{"compound": "Ir", "space_group": "Fm-3m", "system": "free-standing 3 nm thick (110) film, 22 atomic layers", "method": "PBEsol on rescaled r²SCAN geometries", "density of states at the Fermi level [states/(eV atom)]": 0.987}
{"compound": "TaSi2", "space_group": "P6_222", "system": "O atoms randomly occupying interstitial sites, 5.8 per 100 lattice sites", "method": "LDA on PBEsol geometries", "remark": "the interstitials may not be on their most stable site", "density of states at the Fermi level [states/(eV atom)]": 0.33}
{"compound": "Rh", "space_group": "Fm-3m", "system": "freestanding 1.32 nm thick membrane with (111) surface orientation, made, 6 atomic layers", "method": "PBEsol on rescaled r²SCAN geometries", "remark": "functionals differ widely on its moments", "density of states at the Fermi level [states/(eV atom)]": 1.50}
{"compound": "Mo", "space_group": "Im-3m", "system": "freestanding 1.12 nm thick membrane with (110) surface orientation, made, 5 atomic layers, with 7.1 H atoms/nm² adsorbed in an ordered layer on the top face", "method": "PBEsol on rescaled r²SCAN geometries", "density of states at the Fermi level (per atom of the conductor) [states/(eV atom)]": 0.824}
{"compound": "Ag", "space_group": "Fm-3m", "system": "freestanding 1.85 nm thick membrane with (100) surface orientation, made, 9 atomic layers", "method": "PBEsol + non-self-consistent spin-orbit coupling on rescaled r²SCAN geometries", "density of states at the Fermi level [states/(eV atom)]": 0.264}
{"compound": "W", "space_group": "Im-3m", "system": "B atoms randomly occupying interstitial sites, 3.0 per 100 lattice sites", "method": "PBEsol", "density of states at the Fermi level [states/(eV atom)]": 0.49}
{"compound": "amorphous Rh65N35 (a-Rh65N35)", "system": "melt-quenched", "method": "LDA on PBEsol geometries", "remark": "some light atoms bonded to each other; partly a metal with trapped N2 molecules; not fully relaxed; a learned potential made the glass", "density of states at the Fermi level [states/(eV atom)]": 0.77}
{"compound": "TaP", "space_group": "I41md", "system": "free-standing 0.65 nm thick (112) film, 6 atomic layers, unlike faces with the top one Ta-terminated", "method": "PBEsol + non-self-consistent spin-orbit coupling on rescaled r²SCAN geometries", "remark": "functionals differ widely on its moments", "density of states at the Fermi level [states/(eV atom)]": 0.864}
{"compound": "Al3Ni2", "space_group": "P-3m1", "system": "randomly distributed substitutional Al on Ni sites, 6.0 per 100 lattice sites, or 15% of the Ni sites", "method": "PBEsol", "density of states at the Fermi level [states/(eV atom)]": 0.23}
{"compound": "AlCo", "space_group": "Pm-3m", "system": "random distribution of cobalt vacancies, 11.8 per 100 lattice sites, or 24% of the Co sites", "method": "LDA on PBEsol geometries", "density of states at the Fermi level [states/(eV atom)]": 0.42}
{"compound": "WSi2", "space_group": "I4/mmm", "system": "free-standing 0.39 nm thick (001) film, 3 atomic layers, both faces Si-terminated and cut 1.29 Å above the next W layer", "method": "r2SCAN", "remark": "a lower magnetic state may have been missed", "density of states at the Fermi level [states/(eV atom)]": 0.914}
{"compound": "TiN", "space_group": "Fm-3m", "system": "random distribution of nitrogen vacancies, 2.9 per 100 lattice sites, or 6% of the N sites", "method": "r²SCAN on PBEsol geometries", "density of states at the Fermi level [states/(eV atom)]": 0.39}
{"compound": "TiSi2", "space_group": "Fddd", "system": "freestanding 1.49 nm thick membrane with (001) surface orientation, made, with a the shortest axis and c the longest, 7 atomic layers", "method": "r2SCAN", "density of states at the Fermi level [states/(eV atom)]": 0.376}
{"compound": "RuAl", "space_group": "Pm-3m", "system": "randomly placed interstitial N atoms, 2.8 per 100 lattice sites", "method": "PBEsol", "density of states at the Fermi level [states/(eV atom)]": 0.81}
{"compound": "AlNi", "space_group": "Pm-3m", "system": "H atoms randomly occupying interstitial sites, 11.8 per 100 lattice sites", "method": "r²SCAN on PBEsol geometries", "density of states at the Fermi level [states/(eV atom)]": 0.30}
{"compound": "AlCu", "space_group": "C2/m", "system": "randomly distributed substitutional Cu on Al sites, 12.0 per 100 lattice sites, or 24% of the Al sites", "method": "PBEsol", "remark": "a cell changed shape, which a film might not allow", "density of states at the Fermi level [states/(eV atom)]": 0.26}
{"compound": "TiC", "space_group": "Fm-3m", "system": "random distribution of carbon vacancies, 5.8 per 100 lattice sites, or 12% of the C sites", "method": "LDA on PBEsol geometries", "density of states at the Fermi level [states/(eV atom)]": 0.25}
{"compound": "Al2Cu", "space_group": "I4/mcm", "system": "freestanding 0.57 nm thick membrane with (110) surface orientation, made, 5 atomic layers, both faces Al-terminated and cut 1.35 Å above the next Al layer, with 4.9 Cl atoms/nm² adsorbed in an ordered layer on the top face", "method": "r2SCAN", "density of states at the Fermi level (per atom of the conductor) [states/(eV atom)]": 0.443}
{"compound": "AlCu3", "space_group": "Pmmn", "system": "random distribution of copper vacancies, 6.2 per 100 lattice sites, or 8% of the Cu sites", "method": "LDA on PBEsol geometries", "remark": "a cell changed shape, which a film might not allow", "density of states at the Fermi level [states/(eV atom)]": 0.28}
{"compound": "TaAs", "space_group": "I4_1md", "system": "unsupported nanowire of diameter 0.44 nm with its axis along [100], made, 3 atoms per repeat, as TaAs2", "method": "RPBE on rescaled r²SCAN geometries", "remark": "the relaxation wasn't fully converged", "density of states at the Fermi level [states/(eV atom)]": 0.710}
{"compound": "CoSi", "space_group": "P2_13", "system": "randomly distributed substitutional B on Si sites, 3.1 per 100 lattice sites, or 6% of the Si sites", "method": "r²SCAN on PBEsol geometries", "density of states at the Fermi level [states/(eV atom)]": 0.45}
{"compound": "RhSi", "space_group": "P2_13", "system": "antisite mixing between the sublattices, long-range order parameter 0.75, where 1 is ordered and 0 random", "method": "PBEsol", "remark": "the lattice partly rebuilt itself on relaxing; not fully relaxed", "density of states at the Fermi level [states/(eV atom)]": 0.33, "energy above the perfect crystal [eV/atom]": 0.198}
{"compound": "Ta", "space_group": "Im-3m", "system": "free-standing 0.48 nm thick (111) film, 5 atomic layers", "method": "PBEsol on rescaled r²SCAN geometries", "remark": "functionals differ widely on its moments", "density of states at the Fermi level [states/(eV atom)]": 1.12}
{"compound": "NiSi", "space_group": "Pnma", "system": "H atoms randomly occupying interstitial sites, 6.2 per 100 lattice sites", "method": "PBEsol", "density of states at the Fermi level [states/(eV atom)]": 0.30}